Simulation summary

According to DFT-PBE, Rb₂RuF₆ (P3̄m1, No. 164) has a density ρ of 4.02 g/cm³, an E_compound − E_competing phases of -86 meV/atom, a cohesive energy (E_coh) of 4.03 eV atom⁻¹ and a total DOS at the Fermi energy of 1.07 per eV per atom.
According to r²SCAN+D4, La₃SbO₃F₃ (R3̄m, No. 166) has a density ρ of 5.96 g/cm³ and an E_compound − E_competing phases of 40 meV/atom.
At the DFT (r2SCAN) level, NH₄P (P2₁/c, No. 14) shows a density ρ of 1.24 g/cm³, an E_compound − E_competing phases of 84 meV/atom and a cohesive energy (E_coh) of 3.07 eV atom⁻¹.
According to DFT (r2SCAN), In₂Se₃ (R3m, No. 160) has a density ρ of 5.47 g/cm³, an E_compound − E_competing phases of -20 meV/atom and a cohesive energy (E_coh) of 3.16 eV atom⁻¹. In experiments on In2Se3 (hexagonal), the density is 5.8 g/cm³ (298 K). In experiments on In2Se3 (phase not stated), the cohesive energy is 3.05 eV per atom (heats of formation).
According to DFT-PBE, SrCu₃O₄ (Pm3̄n, No. 223) (spin polarization neglected) has a density ρ of 6.04 g/cm³, a cohesive energy (E_coh) of 4.18 eV atom⁻¹ and a total DOS at the Fermi energy of 0.44 per eV per atom.
According to DFT (r2SCAN), B2 HfCo (Pm3̄m, No. 221) (spin polarization neglected) has a density ρ of 12.86 g/cm³, a cohesive energy (E_coh) of 5.77 eV atom⁻¹ and a total DOS at the Fermi energy of 1.11 per eV per atom.
According to DFT (r2SCAN), Nb₃N₂ (R3̄c, No. 167) has a density ρ of 8.20 g/cm³, an E_compound − E_competing phases of 34 meV/atom, a cohesive energy (E_coh) of 6.91 eV atom⁻¹ and a total DOS at the Fermi energy of 0.51 per eV per atom.
At the r²SCAN+rVV10 level, K4CuF5 (R-3m) shows a density ρ of 2.78 g/cm³, an E_compound − E_competing phases of 81 meV/atom and a cohesive energy (E_coh) of 3.83 eV atom⁻¹.
At the DFT (r2SCAN) level, ThOF₂ (Pm, No. 6) shows a density ρ of 7.65 g/cm³ and a cohesive energy (E_coh) of 6.92 eV atom⁻¹. Experiment gives ThOF2 (phase not stated) a density of 9.1 g/cm³.
According to r²SCAN+rVV10, cubic double perovskite Ba₂BiTaO₆ has a density ρ of 8.01 g/cm³, an E_compound − E_competing phases of 22 meV/atom and a cohesive energy (E_coh) of 6.06 eV atom⁻¹.
According to r²SCAN+U, Mn₂GeO₄ (Fddd, No. 70) has a density ρ of 4.88 g/cm³ and an E_compound − E_competing phases of 25 meV/atom. In the lab, Mn2GeO4 (high-pressure form, orthorhombic, Pbam) shows a density of 5.69 g/cm³ (X-ray density, X-ray diffraction).
According to r²SCAN+D4, SiI₂Br (C2/m, No. 12) has a density ρ of 3.74 g/cm³ and an E_compound − E_competing phases of 6 meV/atom.
At the DFT (r2SCAN) level, NaMo₂OF₅ (C2, No. 5) shows a density ρ of 4.27 g/cm³ and a cohesive energy (E_coh) of 4.60 eV atom⁻¹.
According to DFT (r2SCAN), LiNdO₂ (I4̄m2, No. 119) has a density ρ of 6.12 g/cm³.
According to r²SCAN+U, Sm2Mn3O8 (C2/m) has a density ρ of 6.03 g/cm³ and an E_compound − E_competing phases of 109 meV/atom.
At the DFT (r2SCAN) level, LaRe2Si2 (Imma) shows a density ρ of 10.17 g/cm³, an E_compound − E_competing phases of -35 meV/atom, a cohesive energy (E_coh) of 6.19 eV atom⁻¹ and a total DOS at the Fermi energy of 0.31 per eV per atom. Experiment gives it a density of 10.42 g/cm³ (single crystal, X-ray density, X-ray diffraction).
At the DFT (r2SCAN) level, ThFe₃B₂ (P6/mmm, No. 191) shows a density ρ of 9.51 g/cm³, an E_compound − E_competing phases of 125 meV/atom, a cohesive energy (E_coh) of 5.54 eV atom⁻¹ and a total DOS at the Fermi energy of 0.83 per eV per atom.
According to DFT (r2SCAN), GdYH3 (Fd-3m) has a density ρ of 5.77 g/cm³, an E_compound − E_competing phases of 33 meV/atom, a cohesive energy (E_coh) of 3.70 eV atom⁻¹ and a total DOS at the Fermi energy of 0.30 per eV per atom.
According to DFT (r2SCAN), NiTeO3 (Pnma) has a density ρ of 6.71 g/cm³ and a cohesive energy (E_coh) of 4.18 eV atom⁻¹.
According to DFT (r2SCAN), Cu₂O(PO₄) (C2/c, No. 15) has a density ρ of 4.66 g/cm³, an E_compound − E_competing phases of 61 meV/atom, a cohesive energy (E_coh) of 4.57 eV atom⁻¹ and a total DOS at the Fermi energy of 0.18 per eV per atom.
According to DFT (r2SCAN), Cu6VO8Br (Fm-3m) has a density ρ of 5.84 g/cm³, an E_compound − E_competing phases of 44 meV/atom, a cohesive energy (E_coh) of 4.33 eV atom⁻¹ and a total DOS at the Fermi energy of 0.36 per eV per atom.
At the r²SCAN+rVV10 level, Cs₂PdI₂Br₄ (I4/mmm, No. 139) shows a density ρ of 4.99 g/cm³, an E_compound − E_competing phases of 11 meV/atom and a cohesive energy (E_coh) of 2.76 eV atom⁻¹.
At the DFT (r2SCAN) level, Mg₅Sb₂Te₂ (F4̄3m, No. 216) shows a density ρ of 3.60 g/cm³, an E_compound − E_competing phases of 110 meV/atom and a cohesive energy (E_coh) of 2.67 eV atom⁻¹.
According to vdW-DF-cx, CuTaO₃ (R3̄c, No. 167) has a density ρ of 8.82 g/cm³ and an E_compound − E_competing phases of 70 meV/atom.
At the DFT (r2SCAN) level, LuHgF₃ (Pm3̄m, No. 221) shows a density ρ of 8.59 g/cm³, an E_compound − E_competing phases of 210 meV/atom and a cohesive energy (E_coh) of 4.79 eV atom⁻¹.
According to DFT (r2SCAN), CaAl₂Sn₂ (P3̄m1, No. 164) has a density ρ of 4.19 g/cm³, an E_compound − E_competing phases of 49 meV/atom, a cohesive energy (E_coh) of 3.44 eV atom⁻¹ and a total DOS at the Fermi energy of 0.14 per eV per atom.
At the r²SCAN+rVV10 level, ordered Ga₀.₅Al₀.₅Te (Cm, No. 8) shows a density ρ of 4.71 g/cm³ and a cohesive energy (E_coh) of 3.38 eV atom⁻¹.
According to DFT (r2SCAN), FeNiAs2 (Pmn21) has a density ρ of 7.77 g/cm³, an E_compound − E_competing phases of 39 meV/atom, a cohesive energy (E_coh) of 3.94 eV atom⁻¹ and a total DOS at the Fermi energy of 0.31 per eV per atom.
At the DFT (r2SCAN) level, LiMg₆MnO₈ (P4/mmm, No. 123) shows a density ρ of 3.78 g/cm³, an E_compound − E_competing phases of 32 meV/atom, a cohesive energy (E_coh) of 5.11 eV atom⁻¹ and a total DOS at the Fermi energy of 0.03 per eV per atom.
According to r²SCAN+U, NaTlFe₂O₆ (Pmn2₁, No. 31) has a density ρ of 6.82 g/cm³, an E_compound − E_competing phases of 113 meV/atom and a total DOS at the Fermi energy of 0.02 per eV per atom.
At the DFT (r2SCAN) level, CsCl-type YPd shows a density ρ of 7.58 g/cm³, an E_compound − E_competing phases of 35 meV/atom, a cohesive energy (E_coh) of 5.00 eV atom⁻¹ and a total DOS at the Fermi energy of 0.56 per eV per atom.
At the DFT (r2SCAN) level, ZrRhSn (Pnma, No. 62) shows a density ρ of 8.95 g/cm³, an E_compound − E_competing phases of 83 meV/atom, a cohesive energy (E_coh) of 5.55 eV atom⁻¹ and a total DOS at the Fermi energy of 0.55 per eV per atom.